According to r2SCAN+rVV10, MnO in I-4m2, tetragonal has a ρ of 4.67 g/cm³ and an atomization energy per atom of 5.09 eV per atom. As measured, MnO (Fm-3m) has a cohesive energy of 915.1 kJ/mol (298 K). As measured, MnO (manganosite, Fm-3m) has a density of 5.364 g/cm³ (printed as specific gravity).
At the r2SCAN+rVV10 level, MnLi4NH3 in Pmmn, orthorhombic shows a ρ of 2.08 g/cm³, an atomization energy per atom of 2.90 eV per atom and a DOS at the Fermi level of 0.063 per eV per atom.